First-principles data

* am-InGaZnO4, H atom (neighbours In at 1.81 Å (which has 4 O), In at 2.02 Å (5 O); nearest O at 2.61 and 2.71 Å) at interstitial H (charge -1; as H on metal; nearest metals In at 1.8 Å, In at 2.0 Å, Ga at 3.0 Å, Ga at 3.0 Å and In at 3.1 Å): HSE06 on r²SCAN geometries (remark: such values missed their lab check, which had only other elements; a learned potential made the glass; usually not the lowest form at this charge; includes a lasting rearrangement of the glass) quadrupole coupling C_Q of ²H 0.057 MHz, field-gradient asymmetry η 0.36